DFT results

Within PBEsol, SrGe2S3 (P-3m1) is found to have a lowest zone-centre optic mode frequency (negative when imaginary) of -51.73 cm^-1.